## TaTiSi [No. 69], (101) facet
DFT (r2SCAN) results
WF: 3.89 eV

## Y₃GeN₂ [No. 194], (21-30) facet
r²SCAN+rVV10 results
WF: 2.62 eV

## Heusler GaTaNi₂, (111) facet, no spin
DFT (r2SCAN) results
WF: 4.88 eV

## PtMg₂ [No. 140], (110) facet
DFT (r2SCAN) results
WF: 3.47 eV

## V₅Ti [No. 2], (110) facet
DFT (r2SCAN) results
WF: 3.75 eV

## Pt₄V [No. 65], (111) facet
DFT (r2SCAN) results
WF: 4.74 eV

## Fe2Co2Ge [R-3m], (01-15) surface
DFT (r2SCAN) results
WF: 4.72 eV

## Co2GaAl [P4/mmm], (103) surface
DFT (r2SCAN) results
WF: 4.48 eV

## NiAs-type titanium monoantimonide [No. 194], (20-23) facet
DFT (r2SCAN) results
WF: 4.24 eV

## Au₇Ag₄Pd [No. 2], (1-21) facet
DFT (r2SCAN) results
WF: 4.88 eV

## SnTaTi₂ [No. 225], (111) facet
DFT (r2SCAN) results
WF: 4.13 eV

## Sc3Ni2Zn3 [Cmcm], (114) surface, no spin
DFT (r2SCAN) results
WF: 3.94 eV

## Nb₇Zr [No. 166], (10-11) facet
DFT (r2SCAN) results
WF: 3.44 eV

## Al₃ZnIr₄ [No. 47], (112) facet
DFT (r2SCAN) results
WF: 5.09 eV

## L10 manganese aluminum, (201) facet
DFT (r2SCAN) results
WF: 4.28 eV

## NiErGeSi₂ [No. 65], (111) facet, no spin
DFT (r2SCAN) results
WF: 4.03 eV

## A15 IrTi₃, (100) facet
DFT (PBEsol) results
WF: 3.90 eV

## Ni₂Y₃Si₂ [No. 71], (001) facet, no spin
DFT (r2SCAN) results
WF: 2.77 eV

## Ti₂S₃ (titanium(III) sulfide) [No. 12], (001) facet
DFT (r2SCAN) results
WF: 3.83 eV

## Co₃Fe₂ [No. 139], (001) facet
DFT (r2SCAN) results
WF: 4.00 eV

## Ga₃Zn₃Hf [No. 123], (114) facet
DFT (r2SCAN) results
WF: 4.41 eV

## NiTc [No. 123], (100) facet
DFT (r2SCAN) results
WF: 4.70 eV

## MgThC [No. 129], (110) facet
DFT (r2SCAN) results
WF: 3.16 eV

## Cu₈Rh [No. 139], (411) facet
DFT (r2SCAN) results
WF: 4.65 eV